According to r2SCAN+rVV10, a lone In ad-atom on Cu(110) has a shortest interatomic distance to Cu at the equilibrium adsorption site (lowest in energy) of 2.69 Å, an adatom height at the lowest-energy site, relative to the outermost atom of the clean surface of 1.53 Å, a Bader charge at the preferred adsorption site of 0.28 e and an absolute Hirshfeld spin moment of the adatom at its most stable site of 0.00 Bohr magnetons.